r²SCAN+rVV10 gives C15H14N2OS2 in P-1 an average C Bader charge of 0.13 e, an average H Bader charge of 0.13 e, an average O Bader charge of -1.21 e, an average N Bader charge of -1.33 e and an average S Bader charge of 0.04 e.
r²SCAN+rVV10 predicts that C6H6NO8PrS in P-1 has an average N Bader charge of -0.71 e, an average H Bader charge of 0.31 e, an average Pr Bader charge of 2.39 e, an average C Bader charge of 0.44 e, an average O Bader charge of -1.28 e and an average S Bader charge of 4.08 e.
r2SCAN meta-GGA gives CaNb6Sn6 in P6/mmm an average Ca Bader charge of 1.32 e, an average Nb Bader charge of 0.50 e and an average Sn Bader charge of -0.72 e.
r2SCAN meta-GGA gives Hf2TiNi3 in Pmmn an average Hf Bader charge of 1.51 e, an average Ti Bader charge of 1.35 e and an average Ni Bader charge of -1.45 e.
r²SCAN+rVV10 predicts that Na2LiLaI6 in R3 has an average Na Bader charge of 0.86 e, an average Li Bader charge of 0.92 e, an average La Bader charge of 1.89 e and an average I Bader charge of -0.76 e.
r2SCAN meta-GGA predicts that ScNi12Sn3 in P4/mmm has an average Sc Bader charge of 1.51 e, an average Ni Bader charge of -0.27 e and an average Sn Bader charge of 0.57 e.
r2SCAN meta-GGA predicts that ordered Mg0.125Zn0.875Se in F-43m has an average Mg Bader charge of 1.64 e, an average Zn Bader charge of 0.84 e and an average Se Bader charge of -0.94 e.
r2SCAN meta-GGA predicts that NbAu3Zn2 in P4/mmm has an average Nb Bader charge of 1.14 e, an average Au Bader charge of -0.76 e and an average Zn Bader charge of 0.57 e.
r²SCAN+rVV10 predicts that PbSn2Se3 in P-3m1 has an average Pb Bader charge of 0.90 e, an average Sn Bader charge of 0.93 e and an average Se Bader charge of -0.92 e.
r2SCAN meta-GGA predicts that Dy3Au3Sb4 in I-43d has an average Dy Bader charge of 1.71 e, an average Au Bader charge of -1.17 e and an average Sb Bader charge of -0.41 e.
r²SCAN+rVV10 gives AgMo6Se6 in C2/m an average Ag Bader charge of 0.37 e, an average Mo Bader charge of 0.67 e and an average Se Bader charge of -0.73 e.
r²SCAN+U predicts that MnGa2WO8 in Cmmm has an average Mn Bader charge of 2.05 e, an average Ga Bader charge of 2.05 e, an average W Bader charge of 3.26 e and an average O Bader charge of -1.18 e.
r2SCAN meta-GGA predicts that Hf4ZnGa10Al in P4mm has an average Hf Bader charge of 1.23 e, an average Zn Bader charge of -0.32 e, an average Ga Bader charge of -0.48 e and an average Al Bader charge of 0.22 e.
r2SCAN meta-GGA predicts that BaPdPtAl5 in Imm2 has an average Ba Bader charge of 1.20 e, an average Pd Bader charge of -3.45 e, an average Pt Bader charge of -4.16 e and an average Al Bader charge of 1.28 e.
r2SCAN meta-GGA gives HfTi2Ni3PdAs4 in Pm an average Hf Bader charge of 1.70 e, an average Ti Bader charge of 1.45 e, an average Ni Bader charge of -0.17 e, an average Pd Bader charge of -0.55 e and an average As Bader charge of -0.89 e.
r2SCAN meta-GGA predicts that Ag2HgNpO6 in P-1 has an average Ag Bader charge of 0.91 e, an average Hg Bader charge of 1.01 e, an average Np Bader charge of 2.90 e and an average O Bader charge of -0.95 e.
r2SCAN meta-GGA gives V3Mn2Al2 in R-3m an average V Bader charge of 0.31 e, an average Mn Bader charge of -0.82 e and an average Al Bader charge of 0.36 e.
r2SCAN meta-GGA gives MgZr4Zn5 in P4/mmm an average Mg Bader charge of 1.54 e, an average Zr Bader charge of 1.09 e and an average Zn Bader charge of -1.18 e.
r2SCAN meta-GGA predicts that Zr4GaC2P in P-6m2 has an average Zr Bader charge of 1.76 e, an average Ga Bader charge of -1.14 e, an average C Bader charge of -2.16 e and an average P Bader charge of -1.57 e.
r2SCAN meta-GGA predicts that ZrRh4Si2 in Pnma has an average Zr Bader charge of 1.80 e, an average Rh Bader charge of -0.85 e and an average Si Bader charge of 0.79 e.
r2SCAN meta-GGA predicts that V2MoRh in Cmcm has an average V Bader charge of 0.92 e, an average Mo Bader charge of -0.50 e and an average Rh Bader charge of -1.33 e.
r2SCAN meta-GGA predicts that V2CrFe in P4/mmm has an average V Bader charge of 0.63 e, an average Cr Bader charge of -0.39 e and an average Fe Bader charge of -0.87 e.
r²SCAN+rVV10 predicts that Cs2LiP in Cmcm has an average Cs Bader charge of 0.66 e, an average Li Bader charge of 0.84 e and an average P Bader charge of -2.16 e.
r²SCAN+rVV10 predicts that C12H17ClN2OS in P-1 has an average C Bader charge of 0.18 e, an average H Bader charge of 0.13 e, an average O Bader charge of -1.23 e, an average N Bader charge of -1.32 e, an average S Bader charge of 0.22 e and an average Cl Bader charge of -0.76 e.